Simulation summary

Y4As3Sb in Cmmm, neutral vacancy on the Y sublattice (V_{Y}) (next to 5 As and 1 Sb), 32-atom supercell | r²SCAN+SOC | density of states within about 0.4 eV of the Fermi level 0.288 states/eV per atom